First-principles data

Q: What does r2SCAN+SOC give for Mn2CrB6 (No. 191)?
A: The magnetic moment is 0.70 μB per atom.

Q: What does M06-HF give for In5GaP4Sb2 (Pmm2)?
A: The calculated band gap is 5.05 eV.

Q: What does PBEsol+DMFT give for FeCd2SeTe2 (No. 12)?
A: The largest lasting moment of a d shell in the paramagnet is 2.526 μB and the largest instantaneous moment of a d shell is 2.669 μB.

Task: estimate the optB86b-vdW result for ScTiCo2 (P4/mmm).
Answer: density of states within about 0.2 eV of the Fermi level 0.784 states/eV per atom, mean Fermi velocity 2.957 10⁵ m/s, spin polarisation near the Fermi level 7.56 % and largest spin moment on one atom 0.570 μB